First-principles data

At the r²SCAN level, cleavage fracture on (100) planes in Ag (Fm3̄m) (cut across the 2.05 Å interlayer gap) shows a decohesion stress at 1.4 Å opening without atomic relaxation of 7.50 GPa, a decohesion stress at 1.9 Å opening without atomic relaxation of 4.44 GPa, a decohesion stress at 2.6 Å opening without atomic relaxation of 1.95 GPa and a decohesion stress at 3.6 Å opening without atomic relaxation of 0.46 GPa.
At the HSE06 ΔSCF on r2SCAN geometries level, an In atom (neighbours O at 2.03, 2.14, 2.15, 2.15 and 2.35 Å; nearest metal Zn at 3.01 Å; 2.36 Å from the defect) at an O vacancy (charge +2; the missing O was bonded to 3 In and 1 Zn; nearest metals In at 2.4 Å, In at 2.4 Å, In at 2.4 Å, Zn at 2.9 Å and In at 3.2 Å) in amorphous In-Ga-Zn oxide (In:Ga:Zn = 3:1:2) (remark: not checked against measurements; a learned potential made the glass; without the cell's charged background, about 0.2 eV higher per unit of positive charge) shows an In 3d core-level shift (CLS) from the mean In binding energy in the pristine film of 0.49 eV.
At the r2SCAN + spin-orbit coupling + Boltzmann transport with a constant mean free path level, CaPtIn (Pnma) (r2SCAN structure, axes b < a < c) (remark: the same calculation in r2SCAN missed its lab check; so anisotropic that a polycrystal's value can lie far from the mean) shows an apparent carrier density 1/(e·abs(⟨RH⟩)) at 295 K of 4.67 ×10²² cm⁻³ and a Hall mobility per nanometre of carrier mean free path (T = 295 K) of 0.721 cm²/(V s).
At the r2SCAN+rVV10 level, zinc blende AlN doped with 33.3% In on the cation sites (zero stress, one Al₃₂In₁₆N₄₈ special quasirandom structure (SQS)) (remark: not checked against measurements) shows an energy referenced to the wurtzite polymorph of 18.7 meV per formula unit.
According to RPBE//rev-vdW-DF2, C₂H₅* → CH₃CH* + H* on the Si-terminated NbSi₂(101̄2) surface has a forward barrier Ea,fwd, referenced to the adsorbed reactant of 0.86 eV.
At the HSE06 level, Cl on O's site in amorphous In-Ga-Zn oxide (In:Ga:Zn = 1:1:4) (at an O site originally bonded to Ga at 1.84 Å, Zn at 1.99 Å, In at 2.18 Å, Zn at 2.25 Å, Fermi level at the conduction band minimum, against ½Cl2 and ½O2) (remark: a learned potential made the glass; not checked against measurements; one site in one model) shows a formation energy in charge state +1 of 2.05 eV and a formation energy in charge state -1 of 2.85 eV.
According to optB88-vdW//r2SCAN+rVV10, the reaction Si-H* + aniline → Si-NHPh* + H2 on H-passivated 4H-SiC(0001) with one H atom per top-layer Si (0.98 nm² supercell) (remark: not checked against measurements; on the hexagonally stacked one of this polytype's two terraces) has a ΔE, separated reactants → adsorbed products of -0.47 eV, an overall reaction energy, separated reactants to separated products of -0.39 eV and a desorption energy of the gaseous by-product of 0.08 eV.
At the r²SCAN level, a Ga atom (neighbours O at 1.82, 1.85 and 1.85 Å; H at 1.66 Å; nearest metal Zn at 3.02 Å; 1.66 Å from the defect) at an O vacancy holding two H (charge +2; as one H on metal and a hydroxyl; the missing O was bonded to 1 In, 1 Ga and 1 Zn; nearest metals In at 2.0 Å, Ga at 2.0 Å, Zn at 2.5 Å, Zn at 2.9 Å and Ga at 2.9 Å) in a-InGaZnO₄ model prepared by cooling at 3 K/ps (remark: such values missed their lab check; a learned potential made the glass; the sign means little, as η is near 1) shows a ⁷¹Ga C_Q of 7.5 MHz and an electric-field-gradient (EFG) asymmetry η of 0.98.